{"compound": "TaNi glass (atomic ratio Ta:Ni = 78:22)", "method": "r2SCAN", "remark": "a learned potential made the glass; some cells are partly ordered; this method failed its lab check", "κ_tot(300 K) [W/(m K)]": 5.36, "electronic thermal conductivity at 300 K [W/(m K)]": 4.83, "lattice thermal conductivity at 300 K [W/(m K)]": 0.53}
{"compound": "amorphous Si19.5La10.6Ti3.5B1.8O64.6", "method": "r2SCAN+rVV10", "remark": "a learned potential made the glass", "average Born effective charge of B [e]": 2.27, "average Born effective charge of La [e]": 4.02, "average Born effective charge of O [e]": -1.95, "average Born effective charge of Si [e]": 3.33, "average Born effective charge of Ti [e]": 3.99}
{"compound": "amorphous Al–Si–O–N (24 at.% Al, 16 at.% Si, 43.8 at.% O and 16.2 at.% N)", "method": "r2SCAN+rVV10", "remark": "a learned potential made the glass", "mass density [g/cm^3]": 2.939, "modulus of elasticity in tension [GPa]": 155.491, "average coordination number of the cations": 4.257, "average bond length [Å]": 1.773, "energy of formation [eV per atom]": -2.541}
{"compound": "amorphous Si95Zr5 oxynitride with 40% N", "method": "r2SCAN+rVV10", "remark": "a learned potential made the glass; the cells have voids; this method failed its lab check; its conductivities tend to be low", "Allen-Feldman thermal conductivity at 100 K [W/(m K)]": 0.402, "Allen-Feldman thermal conductivity at 150 K [W/(m K)]": 0.597, "Allen-Feldman thermal conductivity at 200 K [W/(m K)]": 0.739, "Allen-Feldman thermal conductivity at 250 K [W/(m K)]": 0.845, "Allen-Feldman thermal conductivity at 400 K [W/(m K)]": 1.04, "Allen-Feldman thermal conductivity at 500 K [W/(m K)]": 1.10}
{"compound": "amorphous Sn18.7Ge8In8O65.3", "method": "r2SCAN+rVV10", "remark": "a learned potential made the glass", "mass density [g/cm^3]": 6.120, "modulus of elasticity in tension [GPa]": 104.234, "average coordination number of the cations": 5.502, "average bond length [Å]": 2.038, "energy of formation [eV per atom]": -1.737}
{"compound": "amorphous Al56Mg33Ti11 oxide", "method": "r2SCAN", "remark": "a learned potential made the glass", "DC dielectric constant": 9.936}
{"compound": "amorphous SiC1.667N0.364 (ρ = 2.682 g/cm³)", "method": "r2SCAN+rVV10", "remark": "a learned potential made the glass; this method failed its lab check; its conductivities tend to be low", "Allen-Feldman thermal conductivity at 600 K [W/(m K)]": 1.47}
{"compound": "amorphous Al–Si–B–O–N (25.3 at.% Al, 8.6 at.% Si, 5.1 at.% B, 58 at.% O and 3.1 at.% N)", "method": "r2SCAN with HSE06's shift", "remark": "a learned potential made the glass", "calculated Tauc band gap [eV]": 5.977, "refractive index at a wavelength of 633 nm": 1.624}